Simulation summary

hydroxylated m-HfO₂(1̄11) slab with 2.3 singly coordinated and 2.3 bridge-bonded OH groups per nm² of surface, surface O atom (bonded to 2 H and Hf; 0.2 Å above the adsorbate-free surface's top heavy atom) beside intact adsorbed Co(CO)3(NO), at a coverage of 0.76/nm² by HSE06 ΔSCF on r2SCAN+rVV10 geometries (remark: its lab check passed, but had no case like this; a bond of the surface opens) -> O 1s core ionization energy (relative to the vacuum level of the surface with no adsorbate, calibrated using one experimental peak) 539.81 eV, O 1s binding energy shift relative to the substrate peak 4.62 eV